Calculated properties

Cu15Si4-type Li15Ge4 was studied in r2SCAN meta-GGA, where its Tc with μ* = 0.10 equals 1.8 K and its Tc with μ* = 0.16 equals 0.37 K. Y8Si11 (space group #44) was studied in r2SCAN meta-GGA, where its Tc with μ* = 0.10 equals 0.39 K and its Tc with μ* = 0.16 equals 0.00 K. Within r2SCAN meta-GGA, Heusler ScAu2In is found to have a Tc with μ* = 0.10 of 2.0 K and a Tc with μ* = 0.16 of 0.99 K. Ti2SnC MAX phase was studied in PBEsol with spin–orbit coupling, where its Tc with μ* = 0.10 equals 0.00 K and its Tc with μ* = 0.16 equals 0.00 K. Within r2SCAN meta-GGA, Ti3CSe (space group #63) is found to have a Tc with μ* = 0.10 of 0.53 K and a Tc with μ* = 0.16 of 0.00 K. Within r2SCAN meta-GGA, Pt5AgSi (space group #123) is found to have a Tc with μ* = 0.10 of 0.70 K and a Tc with μ* = 0.16 of 0.14 K. Within r2SCAN meta-GGA, TiTaC2 (space group #166) is found to have a Tc with μ* = 0.10 of 5.1 K and a Tc with μ* = 0.16 of 1.7 K. Within r2SCAN meta-GGA, NbPSe (space group #71) is found to have a Tc with μ* = 0.10 of 1.3 K and a Tc with μ* = 0.16 of 0.22 K.